Calculated properties

## InGaZnO4 with an amorphous structure, O atom (bonded to 1 In, 1 Ga and 1 Zn; 2.63 Å from the defect) at an O vacancy with one H 4.1 Å away (charge -1; as H on metal; the missing O was bonded to 2 Ga and 1 Zn; the metals nearest to the vacant site are In at 2.0 Å, In at 2.1 Å, In at 2.4 Å, Ga at 2.8 Å and Ga at 3.5 Å)
LAK on r2SCAN geometries results
remark: such values missed their lab check; a learned potential made the glass; it may ionize in a larger cell; metals trap two of the electrons, and in HSE06 such forms are almost never as stable as charge +1
C_Q(¹⁷O): 5.27 MHz

## amorphous Ga-Zn-O with Ga:Zn = 5:1, O atom (bonded to 3 Ga; 3.75 Å from the defect) at an O vacancy holding two H (charge 0; as two H on metals; the missing O was bonded to 3 Ga; nearest metals Ga at 1.7 Å, Ga at 1.9 Å, Ga at 2.0 Å, Ga at 3.2 Å and Zn at 3.2 Å)
HSE06 on r2SCAN geometries results
remark: such values missed their lab check; a learned potential made the glass; includes a lasting rearrangement of the glass
C_Q(¹⁷O): 5.22 MHz

## amorphous mixed oxide of indium, gallium and zinc in the atomic proportions 1:4:1, O atom (bonded to 1 In, 2 Ga and 1 Zn at 1.95 to 2.33 Å), pristine structure from quench run 7
LAK on r2SCAN geometries results
remark: such values missed their lab check; a learned potential made the glass
C_Q(¹⁷O): 1.45 MHz

## amorphous In-Ga-O with In:Ga = 1:2, O atom (bonded to 3 In at 2.06 to 2.15 Å), pristine structure from quench run 5
LAK on r2SCAN geometries results
remark: such values missed their lab check; a learned potential made the glass
C_Q(¹⁷O): 2.86 MHz

## amorphous In-Zn oxide (In:Zn = 1:3), O atom (bonded to 1 In and 3 Zn; 3.16 Å from the defect) at an O vacancy (charge 0; the missing O was bonded to 1 In and 3 Zn; nearest metals Zn at 1.6 Å, Zn at 1.8 Å, Zn at 1.8 Å, In at 2.6 Å and Zn at 3.1 Å)
LAK on r2SCAN geometries results
remark: such values missed their lab check; a learned potential made the glass
C_Q(¹⁷O): 3.83 MHz

## amorphous In-Ga-O with In:Ga = 1:5, O atom (bonded to 1 In and 2 Ga; 3.24 Å from the defect) at an O vacancy holding two H (charge 0; as two H on metals; the missing O was bonded to 3 Ga; nearest metals Ga at 1.9 Å, Ga at 1.9 Å, Ga at 2.1 Å, Ga at 3.1 Å and Ga at 3.6 Å)
DFT (r2SCAN) results
remark: such values missed their lab check; a learned potential made the glass
C_Q(¹⁷O): 5.46 MHz
asymmetry parameter of the nuclear quadrupole interaction: 0.35

## amorphous Ga-Zn-O with Ga:Zn = 2:1, O atom (bonded to 2 Ga and 1 Zn; 2.95 Å from the defect) at an O vacancy (charge 0; the missing O was bonded to 3 Ga; nearest metals Ga at 1.6 Å, Ga at 1.7 Å, Zn at 3.4 Å, Zn at 3.4 Å and Ga at 3.5 Å)
LAK on r2SCAN geometries results
remark: such values missed their lab check; a learned potential made the glass; includes a lasting rearrangement of the glass
C_Q(¹⁷O): 5.13 MHz

## amorphous mixed oxide of indium, gallium and zinc in the atomic proportions 3:2:1, O atom (neighbours In at 2.06 Å (which has 6 O), In at 2.13 Å (5 O), Zn at 2.14 Å (5 O), In at 2.37 Å (4 O); 3.51 Å from the defect) at an O vacancy holding one H (charge -1; as H on metal; the missing O was bonded to 2 In, 1 Ga and 1 Zn; nearest metals Ga at 1.6 Å, In at 2.1 Å, In at 2.2 Å, Zn at 2.9 Å and Zn at 3.0 Å)
HSE06 on r2SCAN geometries results
remark: such values missed their lab check; a learned potential made the glass; it may ionize in a larger cell; metals trap two of the electrons, and in HSE06 such forms are almost never as stable as charge +1
C_Q(¹⁷O): -3.10 MHz
asymmetry parameter of the nuclear quadrupole interaction: 0.29

## amorphous In-Zn-O with In:Zn = 2:1, O atom (bonded to 2 In and 2 Zn; 3.98 Å from the defect) at interstitial H (charge +1; as a hydroxyl; nearest metals Zn at 2.4 Å, Zn at 2.5 Å, Zn at 2.5 Å, In at 2.8 Å and Zn at 2.9 Å)
LAK on r2SCAN geometries results
remark: such values missed their lab check; a learned potential made the glass
C_Q(¹⁷O): 2.10 MHz

## amorphous In-Ga-Zn oxide (In:Ga:Zn = 1:2:1), O atom (bonded to 1 Ga and 3 Zn at 1.90 to 2.12 Å), defect-free, quenched sample 8
r2SCAN with semicore states results
remark: such values missed their lab check; a learned potential made the glass
C_Q(¹⁷O): 1.80 MHz

## amorphous In-Ga-O with In:Ga = 2:1, O atom (bonded to 3 In and 1 Ga; 3.63 Å from the defect) at an O vacancy holding two H (charge 0; as two H on metals; the missing O was bonded to 1 In and 2 Ga; nearest metals Ga at 1.9 Å, Ga at 2.0 Å, In at 2.5 Å, In at 3.1 Å and In at 3.3 Å)
LAK on r2SCAN geometries results
remark: such values missed their lab check; a learned potential made the glass
C_Q(¹⁷O): 1.92 MHz

## amorphous Ga-Zn-O with Ga:Zn = 1:1, O atom (bonded to 1 Ga and 2 Zn; 3.53 Å from the defect) at interstitial H (charge -1; as H on metal; nearest metals Zn at 1.6 Å, Zn at 1.8 Å, Ga at 3.1 Å, Ga at 3.2 Å and Zn at 3.3 Å)
DFT (r2SCAN) results
remark: such values missed their lab check; a learned potential made the glass; usually not the lowest form at this charge
C_Q(¹⁷O): 4.93 MHz
asymmetry parameter of the nuclear quadrupole interaction: 0.62

## amorphous mixed oxide of indium, gallium and zinc in the atomic proportions 3:1:1, O atom (bonded to 2 In and 1 Ga; 2.15 Å from the defect) at interstitial H (charge -1; as H on metal; nearest metals In at 1.8 Å, In at 1.9 Å, In at 3.1 Å, In at 3.3 Å and Ga at 3.4 Å)
HSE06 on r2SCAN geometries results
remark: such values missed their lab check; a learned potential made the glass; usually not the lowest form at this charge
C_Q(¹⁷O): 4.42 MHz

## amorphous In-Zn oxide (In:Zn = 1:5), O atom (of a hydroxyl; neighbours Zn at 2.02 Å (which has 4 O), In at 2.21 Å (6 O), In at 2.42 Å (5 O); H at 0.986 Å; 0.99 Å from the defect) at interstitial H (charge -1; as a hydroxyl; nearest metals Zn at 2.5 Å, Zn at 2.5 Å, Zn at 2.6 Å, Zn at 2.7 Å and In at 2.9 Å)
HSE06 on r2SCAN geometries results
remark: such values missed their lab check; a learned potential made the glass; it may ionize in a larger cell; metals trap two of the electrons, and in HSE06 such forms are almost never as stable as charge +1; includes a lasting rearrangement of the glass
C_Q(¹⁷O): -5.16 MHz
asymmetry parameter of the nuclear quadrupole interaction: 0.53

## amorphous In-Ga-O with In:Ga = 1:1, O atom (bonded to 2 In and 2 Ga; to 2 In and 1 Ga without the defect; 3.44 Å from the defect) at an O vacancy with one H 3.3 Å away (charge -1; as H on metal; the missing O was bonded to 1 In and 2 Ga; the metals nearest to the vacant site are In at 1.5 Å, Ga at 1.7 Å, Ga at 2.7 Å, Ga at 3.5 Å and In at 3.7 Å)
DFT (r2SCAN) results
remark: such values missed their lab check; a learned potential made the glass; metals trap two of the electrons, and in HSE06 such forms are almost never as stable as charge +1
C_Q(¹⁷O): -2.31 MHz
asymmetry parameter of the nuclear quadrupole interaction: 0.56

## amorphous mixed oxide of indium, gallium and zinc in the atomic proportions 2:1:3, O atom (neighbours Ga at 1.86 Å (which has 4 O), Zn at 2.00 Å (4 O), In at 2.17 Å (6 O), In at 2.57 Å (4 O); 3.58 Å from the defect) at an O vacancy holding one H (charge -1; as H on metal; the missing O was bonded to 1 In and 2 Zn; nearest metals Zn at 1.2 Å, In at 1.8 Å, Zn at 2.0 Å, Zn at 3.2 Å and Zn at 3.3 Å)
LAK on r2SCAN geometries results
remark: such values missed their lab check; a learned potential made the glass; it may ionize in a larger cell; metals trap two of the electrons, and in HSE06 such forms are almost never as stable as charge +1
C_Q(¹⁷O): 2.12 MHz
asymmetry parameter of the nuclear quadrupole interaction: 0.29

## amorphous mixed oxide of indium, gallium and zinc in the atomic proportions 1:3:6, O atom (bonded to 1 In and 4 Zn at 1.96 to 2.60 Å), pristine structure from quench run 5
LAK on r2SCAN geometries results
remark: such values missed their lab check; a learned potential made the glass
C_Q(¹⁷O): 1.39 MHz

## amorphous mixed oxide of indium, gallium and zinc in the atomic proportions 1:3:2, O atom (bonded to 2 Ga and 1 Zn; 3.36 Å from the defect) at interstitial H (charge +1; as a hydroxyl; nearest metals Ga at 2.3 Å, Zn at 2.4 Å, Zn at 2.5 Å, Zn at 2.7 Å and Ga at 2.9 Å)
HSE06 on r2SCAN geometries results
remark: such values missed their lab check; a learned potential made the glass; includes a lasting rearrangement of the glass
C_Q(¹⁷O): 4.33 MHz

## amorphous mixed oxide of indium, gallium and zinc in the atomic proportions 2:3:1, O atom (bonded to 1 In, 1 Ga and 1 Zn; to 2 In, 1 Ga and 1 Zn without the defect; 3.75 Å from the defect) at an O vacancy holding one H (charge +1; as H on metal; the missing O was bonded to 2 Ga and 1 Zn; nearest metals Ga at 1.7 Å, Ga at 1.7 Å, Zn at 2.6 Å, Ga at 3.5 Å and Zn at 3.5 Å)
DFT (r2SCAN) results
remark: such values missed their lab check; a learned potential made the glass; includes a lasting rearrangement of the glass
C_Q(¹⁷O): 4.38 MHz
asymmetry parameter of the nuclear quadrupole interaction: 0.76

## amorphous In-Ga-O with In:Ga = 3:1, O atom (bonded to 2 In and 1 Ga; 3.99 Å from the defect) at interstitial H (charge -1; as a hydroxyl; nearest metals In at 2.5 Å, Ga at 2.7 Å, In at 2.8 Å, In at 2.8 Å and In at 3.1 Å)
LAK on r2SCAN geometries results
remark: such values missed their lab check; a learned potential made the glass; metals trap two of the electrons, and in HSE06 such forms are almost never as stable as charge +1
C_Q(¹⁷O): 3.96 MHz

## amorphous Ga-Zn-O with Ga:Zn = 1:2, O atom (bonded to 1 Ga and 2 Zn; to 1 Ga and 3 Zn without the defect; 2.80 Å from the defect) at an O vacancy holding one H (charge +1; as H on metal; the missing O was bonded to 4 Zn; nearest metals Zn at 1.7 Å, Zn at 2.0 Å, Zn at 2.2 Å, Zn at 2.7 Å and Zn at 3.2 Å)
LAK on r2SCAN geometries results
remark: such values missed their lab check; a learned potential made the glass
C_Q(¹⁷O): 5.55 MHz

## amorphous mixed oxide of indium, gallium and zinc in the atomic proportions 5:1:6, O atom (bonded to 2 Ga and 1 Zn; 2.73 Å from the defect) at interstitial H (charge -1; as a hydroxyl; nearest metals Ga at 2.4 Å, In at 2.5 Å, Ga at 2.5 Å, Zn at 2.6 Å and Zn at 2.6 Å)
DFT (r2SCAN) results
remark: such values missed their lab check; a learned potential made the glass; it may ionize in a larger cell; metals trap two of the electrons, and in HSE06 such forms are almost never as stable as charge +1; includes a lasting rearrangement of the glass
C_Q(¹⁷O): 5.17 MHz
asymmetry parameter of the nuclear quadrupole interaction: 0.84

## amorphous In-Zn-O with In:Zn = 1:1, O atom (neighbours Zn at 2.03 Å (which has 4 O), In at 2.18 Å (4 O), In at 2.42 Å (5 O), In at 2.42 Å (6 O); 2.07 Å from the defect) at an O vacancy (charge +2; the missing O was bonded to 1 In and 2 Zn; nearest metals Zn at 2.0 Å, Zn at 2.1 Å, In at 2.2 Å, Zn at 3.4 Å and Zn at 3.6 Å)
DFT (r2SCAN) results
remark: such values missed their lab check; a learned potential made the glass
C_Q(¹⁷O): 4.16 MHz
asymmetry parameter of the nuclear quadrupole interaction: 0.68

## In2O3 with an amorphous structure, O atom (bonded to 4 In; 2.73 Å from the defect) at an O vacancy holding one H (charge +1; as H on metal; the missing O was bonded to 4 In; nearest metals In at 1.9 Å, In at 2.2 Å, In at 2.2 Å, In at 2.7 Å and In at 3.4 Å)
HSE06 on r2SCAN geometries results
remark: such values missed their lab check; a learned potential made the glass
C_Q(¹⁷O): -1.38 MHz